Computed values

r2SCAN+U predicts that Ca2NbMoO6 (C2/m) has an elastic tensor component C46 of -19.3 GPa.
DFT (r2SCAN) predicts that Rh2CuB (Cmcm) has an elastic tensor component C44 of 103 GPa, an elastic tensor component C55 of 77.1 GPa and an elastic tensor component C66 of 112 GPa.